Compound & Space group & Theory & Density of states within about 0.2 eV of the Fermi energy [states/eV per atom] & Hill-averaged shear modulus GH [GPa] & Polycrystalline Young's modulus (Hill) [GPa] & Poisson's ratio (Hill) & vL (polycrystal) [km s⁻¹] & vt (polycrystal) [km s⁻¹] \\
\hline
TaRu2 & Cmmm & PBEsol & 0.961 & 109.3 & 291.1 & 0.331 & 5.489 & 2.756 \\